Calculated properties

We ran HSE06 on CLa6O5(010) (space group C2/m) (d_slab = 10.9 Å) and found that its density of states within about 0.2 eV of the Fermi level is 0.494 states/eV per atom.
When BaIr4La8(110) (space group C2/m) (d_slab = 8.2 Å) is calculated with r2SCAN, the density of states within about 0.2 eV of the Fermi level is 0.858 states/eV per atom.
We ran PBEsol on AgFe2Pd8(100) (space group C2/m) (d_slab = 19.8 Å) and found that its density of states within about 0.2 eV of the Fermi level is 0.773 states/eV per atom and its spin polarisation near the Fermi level is -45.80 %.
When Ba4InO(001) (space group I41/a) (d_slab = 18.0 Å) is calculated with PBEsol, the density of states within about 0.2 eV of the Fermi level is 1.157 states/eV per atom.
When CaPPt(001) (space group P213) (d_slab = 9.3 Å) is calculated with TASK, the density of states within about 0.2 eV of the Fermi level is 0.315 states/eV per atom.
When Ta11W(010) (space group Cmmm) (d_slab = 20.8 Å) is calculated with r²SCAN+SOC, the density of states within about 0.2 eV of the Fermi level is 1.175 states/eV per atom.
When ordered Ba0.5Ca0.5(100) (space group P4/nmm) (d_slab = 14.0 Å) is calculated with HSE06, the density of states within about 0.2 eV of the Fermi level is 0.947 states/eV per atom.
When Co2Ga4IrNi(10-10) (space group R-3m) (d_slab = 3.6 Å) is calculated with HSE06, the density of states within about 0.2 eV of the Fermi level is 0.354 states/eV per atom, the spin polarisation near the Fermi level is 8.91 % and the largest spin moment on one atom is 2.022 μB.
When CoNiSi2V2 (space group R-3m) is calculated with r2SCAN, the density of states within about 0.2 eV of the Fermi level is 0.770 states/eV per atom, the spin polarisation near the Fermi level is 10.87 % and the largest spin moment on one atom is 0.948 μB.
We ran LDA on the (010) surface of YRhGa (space group Pnma) (6.4 Å film) and found that its density of states within about 0.2 eV of the Fermi level is 0.556 states/eV per atom.
We ran HSE03 on the (100) surface of IrB2 (space group Pmmn) (7.8 Å film) and found that its density of states within about 0.2 eV of the Fermi level is 0.173 states/eV per atom.
When Al8Au (space group I4/mmm) is calculated with GAM, the density of states within about 0.2 eV of the Fermi level is 0.325 states/eV per atom.
We ran vdW-DF-cx on AsS2Sn6Te3(010) (space group C2/m) (d_slab = 19.1 Å) and found that its density of states within about 0.2 eV of the Fermi level is 0.332 states/eV per atom.
When SrSb2 (space group P21/m) is calculated with HSE06, the density of states within about 0.2 eV of the Fermi level is 0.097 states/eV per atom.
When Fe3Pt2(101) (space group I4/mmm) (d_slab = 7.9 Å) is calculated with WC, the density of states within about 0.2 eV of the Fermi level is 0.947 states/eV per atom, the spin polarisation near the Fermi level is -63.27 % and the largest spin moment on one atom is 3.142 μB.
When NaCl-type neptunium monotelluride is calculated with r2SCAN, the density of states within about 0.2 eV of the Fermi level is 2.469 states/eV per atom, the mean Fermi velocity is 1.125 10⁵ m/s, the spin polarisation near the Fermi level is 84.99 % and the largest spin moment on one atom is 4.215 μB.